Computed values

According to r²SCAN, the (110) surface of NiAgAl2 (space group P4/mmm) (8.2 Å film) has a specific surface energy of 1.34 J/m^2.
At the GGA-PBEsol level, a lithium chloride(110) slab (space group F-43m) (film thickness 15.4 Å) shows a specific surface energy of 0.24 J/m^2.
At the WC level, a TiFePt2(100) slab (space group I4/mmm) (film thickness 3.8 Å) (remark: doubtful: it includes the strain energy of another functional's geometry) shows a specific surface energy of 2.71 J/m^2.
According to HSE, a titanium orthosilicate(001) slab (space group P-42_1m) (film thickness 5.7 Å) has a specific surface energy of 0.61 J/m^2.
According to HSE, a Ga3N2P(11-20) slab (space group P3m1) (film thickness 5.1 Å) (remark: doubtful: it includes the strain energy of another functional's geometry) has a specific surface energy of 0.91 J/m^2.
According to r²SCAN, a LiVSe2(11-20) slab (space group R3m) (film thickness 13.4 Å) has a specific surface energy of 0.74 J/m^2.
At the MACE-MPA-0 (machine-learned potential) level, an AuCuIn4(101) slab (space group P4/mmm) (film thickness 11.1 Å) shows a specific surface energy of 0.52 J/m^2.
At the GGA-PBEsol level, the (010) surface of Mo3GeSi5 (space group Imm2) (9.6 Å film) shows a specific surface energy of 3.01 J/m^2.